[DFT (PBE)] GaAlNP (No. 25), -0.5% [100] uniaxial strain: longest N bond length in the first coordination shell = 2.094 Å, strain averaged over the two transverse directions = 0.137 %
[PBE+D3(BJ)] B2NP (No. 12), P = 1.5 GPa: longest N bond length in the first coordination shell = 1.545 Å, relative volume change = -4.301 %
[DFT (PBE)] ordered Sc0.5In0.25Al0.25N (No. 47), (001) in-plane biaxial strain of -1.5%: longest N bond length in the first coordination shell = 2.365 Å, εzz (z normal to the (001) plane) = 0.761 %
[rVV10] Pb2SiN2Cl2 (No. 12), P = 2 GPa: longest N bond length in the first coordination shell = 1.642 Å, relative volume change = -5.775 %